Simulation summary

When gaseous MoMe2 (name: dimethylmolybdenum) is calculated with CCSD(T)//ωB97X-D3(BJ) (remark: not checked against measurements), the vertical IE is 7.55 eV, the ionization energy (adiabatic) is 7.49 eV and the vertical electron affinity (VEA) is 0.47 eV.

We ran PBE0-D3(BJ)//ωB97X-D3(BJ) on gaseous c-C4H6F2 (name: 1,1-difluorocyclobutane) and found that its vertical IE is 11.13 eV and its ionization energy (adiabatic) is 9.98 eV.